DFT results

Calculations on triclinic Mo1 O6 Zr2 (space group P$\bar{1}$) with r²SCAN+U yield a cell volume per atom of 11.4 A^3/atom.